* CuV8O20 in Pmm2: r²SCAN calculated density 3.52 g/cc, decomposition energy (negative if stable) 25 meV/atom, atomization energy per atom 5.76 eV/atom, density of states at the Fermi level 0.17 per eV per atom
* TaSiN3 in C2/m: r²SCAN calculated density 7.73 g/cc, decomposition energy (negative if stable) 144 meV/atom, atomization energy per atom 6.53 eV/atom
* MgPdCu in Pnma: r²SCAN calculated density 7.40 g/cc, decomposition energy (negative if stable) 144 meV/atom, atomization energy per atom 3.57 eV/atom, density of states at the Fermi level 0.32 per eV per atom
* AlSbO3 in P4/nmm: r2SCAN+rVV10 calculated density 5.44 g/cc, atomization energy per atom 5.29 eV/atom
* FeIn2AlO6 in Ibca: r2SCAN+U calculated density 6.00 g/cc, decomposition energy (negative if stable) 85 meV/atom
* In3AsS6 in P-1: r2SCAN+rVV10 calculated density 4.57 g/cc, decomposition energy (negative if stable) -1 meV/atom, atomization energy per atom 3.57 eV/atom
* CoRu3Ga4 in P4/mmm: r²SCAN calculated density 10.17 g/cc, decomposition energy (negative if stable) 43 meV/atom, atomization energy per atom 4.66 eV/atom, density of states at the Fermi level 0.75 per eV per atom
* MgCO3·5H2O in P-1: r2SCAN+rVV10 calculated density 1.85 g/cc, decomposition energy (negative if stable) 21 meV/atom, atomization energy per atom 4.13 eV/atom
* LaHfSbO6 in P2/c: r2SCAN+rVV10 calculated density 7.53 g/cc, decomposition energy (negative if stable) 1 meV/atom, atomization energy per atom 6.47 eV/atom
* Tl4Ag2Hg5Te8 in P-1: PBEsol calculated density 8.91 g/cc, decomposition energy (negative if stable) 32 meV/atom
* Sr2Zn2SiN4 in I-42m: r²SCAN calculated density 4.44 g/cc, decomposition energy (negative if stable) 290 meV/atom, atomization energy per atom 3.94 eV/atom
* CdMoTe2 in Pm: r2SCAN+rVV10 calculated density 6.17 g/cc, decomposition energy (negative if stable) 101 meV/atom, atomization energy per atom 3.37 eV/atom
* NaLiMgTe2 in P3m1: r2SCAN+rVV10 calculated density 3.72 g/cc, decomposition energy (negative if stable) -15 meV/atom, atomization energy per atom 3.04 eV/atom
* FeV2O5 in P-1: r2SCAN+U calculated density 4.05 g/cc
* Sc2ZrFe2Ru4Sb3 in I4/mmm: PBEsol calculated density 9.53 g/cc, decomposition energy (negative if stable) 96 meV/atom, density of states at the Fermi level 0.14 per eV per atom
* MoAgAsS in R3m: r2SCAN+rVV10 calculated density 7.23 g/cc, decomposition energy (negative if stable) 106 meV/atom, atomization energy per atom 4.20 eV/atom